Simulation summary

According to DFT (PBEsol), a neutral Ga-on-La antisite in LaGaO3 [Imma] (30-atom cell, from the pure elements) has an E_form of 6.08 eV.
At the DFT-LDA level, GaAlPSb(112̄0) surface [R3m, rhombohedral] (4.2 Å slab) shows a conduction band minimum below the vacuum level of 3.78 eV.